{"formula": "3C-SiC crystal (F-43m) with 3.0×10²¹ vanadium atoms per cubic centimeter incorporated on 6.25% of its silicon sites", "case": "periodic array of neutral dopants, at the undoped r2SCAN lattice, site symmetry -42m, no spin-orbit coupling", "xc": "HSE06 on r2SCAN geometries", "remark": "not checked against measurements; another form is close in energy, and other methods may prefer it", "calculated mean energy of the majority-spin V d level in the gap relative to the VBM [eV]": 0.59, "calculated E_min(V d, majority spin, gap) − E_VBM [eV]": 0.54, "calculated upper edge of the majority-spin V d in-gap level relative to the VBM [eV]": 0.68, "occupancy of the majority-spin V d-like gap state [%]": 100, "localisation on the V atom of the majority-spin in-gap V d band [%]": 71}